First-principles data

Within PBEsol, Zn-site Al (next to 4 Pt and 4 Zn) in PtZn2Zr (space group #216) (on 1 of 16 sublattice sites) is found to have a substitution energy E_sub of -0.83 eV.